DFT results

Q: What does PBEsol give for W diffusion along the coincidence interface of Ru(0001) with Si-terminated 3C-SiC(111) (4:3 lattice match, 30° rotation, strains of 1.4% and 1.4% in SiC) (remark: the same calculation in r2SCAN missed its lab check; an idealized interface)?
A: The vacancy-mediated migration barrier of substitutional W on Ru sites along [21̄1̄0], as an W–vacancy pair is 2.41 eV and the vacancy-mediated migration barrier of substitutional W on Ru sites along [011̄0], as an W–vacancy pair is 2.41 eV.